1. gas-phase negative-ion formation process BrF + e⁻ → F⁻ + Br: CCSD(T)//ωB97X-D3(BJ) (remark: not checked against measurements) E_th (thermochemical, 0 K) -0.85 eV
2. gas-phase ion-pair process e⁻ + Fe(O₂CH)₂ → Fe(O₂CH)⁺ + O₂CH⁻ + e⁻: PBE0-D3(BJ)//ωB97X-D3(BJ) (remark: not checked against measurements) E_th (thermochemical, 0 K) 8.85 eV
3. gas-phase dissociative electron attachment e⁻ + SnMe3F → SnMe3 + F⁻: PBE0-D3(BJ)//ωB97X-D3(BJ) (remark: not checked against measurements) E_th (thermochemical, 0 K) 1.96 eV
4. gas-phase dissociative electron attachment e⁻ + SnMe3(iPr) → SnMe3 + iPr⁻: ωB97M-V//ωB97X-D3(BJ) (remark: not checked against measurements) E_th (thermochemical, 0 K) 2.94 eV
5. TaBr⁺ formation from gas-phase TaClBr (e⁻ + TaClBr → TaBr⁺ + Cl + 2e⁻): r2SCAN-D4//ωB97X-D3(BJ) (remark: not checked against measurements; a ground state's spin is unsure) E_th (thermochemical, 0 K) 12.52 eV
6. dissociative electron capture by gaseous TaS₂ to give TaS + S⁻: ωB97M-V//ωB97X-D3(BJ) (remark: not checked against measurements; a ground state's spin is unsure) E_th (thermochemical, 0 K) 2.94 eV
7. BCl₂⁺ formation from gas-phase BCl₂I (e⁻ + BCl₂I → BCl₂⁺ + I + 2e⁻): B2GP-PLYP-D3(BJ)//ωB97X-D3(BJ) (remark: not checked against measurements) E_th (thermochemical, 0 K) 10.69 eV
8. electron-impact cracking of Ru(CO)₄(N₂) gas to Ru(CO)₃(N₂)⁺ + CO + 2e⁻: B2GP-PLYP-D3(BJ)//ωB97X-D3(BJ) (remark: not checked against measurements) E_th (thermochemical, 0 K) 8.89 eV
9. gas-phase ion-pair formation e⁻ + SbH2(OEt) → SbH(OEt)⁺ + H⁻ + e⁻: r2SCAN-D4//ωB97X-D3(BJ) (remark: not checked against measurements) E_th (thermochemical, 0 K) 9.64 eV
10. dissociative electron capture by gaseous TeOF₂ to give TeOF + F⁻: PBE0-D3(BJ)//ωB97X-D3(BJ) (remark: not checked against measurements) E_th (thermochemical, 0 K) 0.74 eV
11. e + Al(NCO) → Al+ + NCO- + e (ion-pair production, gas phase): PBE0-D3(BJ)//ωB97X-D3(BJ) (remark: not checked against measurements) E_th (thermochemical, 0 K) 7.86 eV
12. the gas-phase ion-pair formation e⁻ + Te(iPr)2 → Te(iPr)⁻ + iPr⁺ + e⁻: B2GP-PLYP-D3(BJ)//ωB97X-D3(BJ) (remark: not checked against measurements) E_th (thermochemical, 0 K) 7.66 eV
13. the gas-phase dissociative ionization e⁻ + BH3(OMe2) → BH2(OMe2)⁺ + H + 2 e⁻: CCSD(T)//ωB97X-D3(BJ) (remark: not checked against measurements) E_th (thermochemical, 0 K) 9.32 eV
14. reaction AsO₂(OH)(g) + e⁻ → AsO₂⁻(g) + OH(g): B2GP-PLYP-D3(BJ)//ωB97X-D3(BJ) (remark: not checked against measurements) E_th (thermochemical, 0 K) -0.39 eV
15. Br⁺ fragment ion production via e⁻ + SiH₂ClBr → SiH₂Cl + Br⁺ + 2e⁻ in the gas phase: PBE0-D3(BJ)//ωB97X-D3(BJ) (remark: not checked against measurements) E_th (thermochemical, 0 K) 15.66 eV
16. gas-phase dissociative electron attachment e⁻ + VMe4 → VMe3⁻ + CH3: B2GP-PLYP-D3(BJ)//ωB97X-D3(BJ) (remark: not checked against measurements) E_th (thermochemical, 0 K) 1.31 eV